{"formula": "Pt₆Ga₈Si", "sg": "R3̄", "xc": "PET-MAD-S 1.6 (machine-learned potential)", "bulk modulus [GPa]": 143}
{"formula": "Pt6Cu5Sb", "sg": "Immm", "xc": "PET-OMat-S (machine-learned potential)", "bulk modulus [GPa]": 182}
{"formula": "Zr₄Al", "sg": "I4/m", "xc": "PBEsol", "bulk modulus [GPa]": 101}
{"formula": "VPd₃Cu₂", "sg": "P4/mmm", "xc": "PET-MAD-S 1.6 (machine-learned potential)", "bulk modulus [GPa]": 153}